Calculated properties

Task: estimate the HSE06 hybrid DFT result for an In-on-Tl substitution in Tl2AlF5 in Cmcm, orthorhombic (1 in 8).
Answer: computed widest gap near the Fermi level 3.901 eV and computed gap between filled and empty levels 3.901 eV

Task: estimate the MS1 result for In2GaP2As in Cm.
Answer: computed widest gap near the Fermi level 0.781 eV and computed gap between filled and empty levels 0.781 eV

Q: What does PET-MAD-S 1.6 (machine-learned potential) give for Cs2ScAgF6 in Fm-3m?
A: The formation energy is -3.24 eV/atom.

Q: What does r2SCAN meta-GGA give for a neutral Nb-on-vanadium antisite defect in NbVP in P31m, trigonal (27-atom cell)?
A: The density of states within about 0.4 eV of the Fermi level is 0.582 states/eV per atom.

Task: estimate the HISS result for MnFe3CoPd2Ni in C2/m, monoclinic.
Answer: largest spin moment on one atom 4.201 μB

Q: What does mBEEF give for Y6PbGeC2 in Fm-3m?
A: The density of states within about 0.4 eV of the Fermi level is 0.436 states/eV per atom.

Task: estimate the sX-LDA result for a (110)-oriented Ca2MgAu surface in P4/mmm, tetragonal (7.6 Å film).
Answer: computed band gap 0.00 eV

Q: What does PET-MAD-S 1.6 (machine-learned potential) give for Nb5SiAs2 in I4/mcm, tetragonal?
A: The shear modulus (Hill average) is 84.02 GPa, the Young's modulus (Hill average) is 215.9 GPa, the elastic constant C11 is 338.2 GPa, the elastic constant C12 is 96.82 GPa, the elastic constant C13 is 96.42 GPa and the elastic constant C33 is 261.1 GPa.

Task: estimate the r2SCAN meta-GGA result for the (100) surface of Pd3InSn in C2/m (9.7 Å film).
Answer: work function 4.31 eV

Task: estimate the DFT (PBEsol) result for Al2SiTe in I-42d, tetragonal.
Answer: hole mass (harmonic mean over directions) 0.244 m_e, shear modulus (Hill average) 29.11 GPa, Young's modulus (Hill average) 74.56 GPa, elastic constant C11 82.57 GPa and elastic constant C12 43.63 GPa

Task: estimate the DFT (PBEsol) result for the neutral H interstitial in InAl6P4As3 in R3m, rhombohedral (42-atom cell, from the pure elements) (remark: doubtful: it relaxed to a cell whose proportions differ from the given one's by over 8%).
Answer: formation energy 1.55 eV

Q: What does r2SCAN meta-GGA give for the (10-10) surface of Pt2In3 in P-3m1 (11.8 Å film)?
A: The surface energy is 1.28 J/m2.

Q: What does DFT (PBEsol) give for the (001) surface of RbO4I in I41/a (12.9 Å film)?
A: The electron affinity is 5.17 eV.

Q: What does r2SCAN+rVV10 give for the (10-10) surface of Fe2Co3Ga in P-3m1 (3.4 Å film)?
A: The density of states within about 0.2 eV of the Fermi level is 0.479 states/eV per atom, the spin polarisation near the Fermi level is -41.15 % and the largest spin moment on one atom is 3.166 μB.

Q: What does DFT (PBEsol) give for the (100) surface of Al3PAs2 in C2 (17.8 Å film)?
A: The computed smallest direct gap is 0.877 eV.

Task: estimate the TPSS result for NbTa5W3 in Imm2, orthorhombic.
Answer: density of states within about 0.4 eV of the Fermi level 0.953 states/eV per atom